[r2SCAN meta-GGA] Zr6AlO (R-3): density of states N(E) averaged over approximately E_F ± 0.4 eV = 0.832 states/eV per atom